1. bare W(110) surface, reaction [C2H5O]* + MoOCl4 → Cl* + [C2H5O]MoOCl3 at a full inhibitor layer of ethanol (bound by EtOH → C2H5O* + ½ H2; 6.7 per nm²), 1.48 nm² periodic slab model: optB88-vdW//r²SCAN+rVV10 (remark: not checked against measurements; other bonds change too) reaction energy to the adsorbed products, relative to the separated reactants -1.81 eV, ΔE_rxn (separated reactants → separated products) -0.30 eV